First-principles data

- nickel boride NiB (space group Cmcm, orthorhombic), -1.5% strain applied along the [010] axis: HISS (remark: without LO-TO splitting) top zone-centre optical mode 822 cm^-1